Q: What does optB88-vdW give for Ag2BaSiSe2S2 in No. 42?
A: The volume is 25.3 Å^3/atom.

Q: What does HSE12+SOC give for rock salt indium(III) nitride in No. 225?
A: The calculated minimum direct energy gap is 2.379 eV.
When InN (wurtzite, P63mc) is measured, the band gap is 0.69 eV (0 K).

Task: estimate the PBEsol result for NaAlAsH in P63mc (-2% uniaxial strain along [11-20]).
Answer: lowest zone-center optical phonon frequency (negative if imaginary) 57.77 cm^-1, one-third of the trace of the high-frequency dielectric tensor 6.641 and directionally averaged long-wavelength refractive index 2.577

Q: What does r2SCAN give for AlGaMgSeS2Te in No. 1 ((001) in-plane biaxial strain of +1.6%)?
A: The static relative permittivity is 8.4.

Task: estimate the PET-OMat-S (machine-learned potential) result for WCo2GeSi2 in P4mm (remark: doubtful: the cell is unstable against strain in DFT).
Answer: elastic stiffness constant C11 172.9 GPa, elastic stiffness constant C12 231.1 GPa, elastic stiffness constant C13 152.6 GPa, elastic stiffness constant C33 180.4 GPa and elastic stiffness constant C44 37.08 GPa

Q: What does r2SCAN give for SnPtCa2 in No. 123?
A: The a is 3.433 Å, the c-axis length is 8.289 Å, the theoretical density is 6.696 g/cm3 and the average distance from each atom to its closest neighbor is 3.094 Å.

Q: What does PBEsol give for PbCdNa2 in No. 216 (remark: without LO-TO splitting)?
A: The highest-frequency Γ mode without LO–TO splitting is 171 cm^-1.

Task: estimate the PBEsol result for Hg3S2Se in Imm2.
Answer: formation enthalpy -0.20 eV per atom

Task: estimate the r2SCAN result for ordered GeS0.75Te0.25 in No. 12.
Answer: volume 21.6 Å^3/atom

Task: estimate the AM05 result for YRu2GaSi in I4mm.
Answer: electronic DOS in a window of about ±0.2 eV centered on the Fermi energy 0.528 states/eV per atom

Q: What does r2SCAN give for B3N2P in No. 119 ((110) in-plane biaxial strain of +1.5%)?
A: The volume is 7.8 Å^3/atom.

Q: What does rMS-RPBEl give for HfZnN2 in No. 156 (+4.5% uniaxial strain parallel to [0001])?
A: The volume is 12.5 Å^3/atom.

Q: What does PBEsol give for Al3Pb in Pm-3m?
A: The formation enthalpy is 0.27 eV per atom.

Q: What does mBEEF give for AlZnAsS in No. 160 (remark: doubtful: the cell isn't fully relaxed)?
A: The conduction-band effective mass is 0.21 m₀.

Q: What does HSEsol give for CuCrTe4 in No. 10 ((100) in-plane biaxial strain of -1.5%)?
A: The volume is 25.1 Å^3/atom.

Q: What does r2SCAN give for TaMo2CrN2 in P4mm?
A: The calculated bandgap is 0.00 eV.